DFT results

MgMo–a-Al₂O₃ interface; r²SCAN (remark: a learned potential made the glass); vacuum work function of the electrode cleaved from the insulator 3.39 eV; unrelaxed W_sep 1.57 J m⁻²
P42/mnm IrO2(100) on P21/c Pd7Se2(001); r2SCAN+rVV10; ideal work of separation 2.02 J m⁻²; shortest interfacial contact distance 2.03 Å; work function of IrO₂ minus that of Pd₇Se₂ 1.34 eV
Cu₃Au(111) bonded to Si-ended La₂SiO₅(010) (X1 oxyorthosilicate type); r2SCAN+rVV10 (remark: this method failed a lab check: a work of adhesion's change between two substrates); ideal work of separation 0.840 J m⁻²; work of adhesion (capped at twice the metal surface energy) 0.840 J m⁻²; contact angle θ 119 degrees
R3̄m KLaTe₂(101̄4)/P4₂/mnm SnO₂(100) interface, fit 2; r2SCAN+rVV10 with HSE06 band edges; valence band step from SnO₂ to KLaTe₂ 2.88 eV; conduction band step from SnO₂ to KLaTe₂ 1.98 eV
I4/m Hf5Te4(100) on Pnma Ca2SiO4(010); r2SCAN+rVV10 (remark: this method failed a lab check: work of separation); ideal work of separation 0.747 J m⁻²
P6₃mc GaN(101̄0)/P6₃mc BeO(101̄0) interface, fit 3; r2SCAN+rVV10 with HSE06 band edges; valence band step from BeO to GaN 2.31 eV; conduction band step from BeO to GaN -4.09 eV
P6₃22 Ni₃N(0001) on top of Pm3̄m ScPd₃(110); r2SCAN+rVV10; ideal work of separation 3.43 J m⁻²; shortest interfacial contact distance 2.36 Å; work function of Ni₃N minus that of ScPd₃ 0.828 eV
Ni2ZrGe in P63/mmc; r²SCAN; density 8.20 g/cm3; formation energy ΔEcp relative to the most competing phases 32 meV/atom; cohesive energy Ec 5.36 eV/atom; DOS at EF 0.64 per eV per atom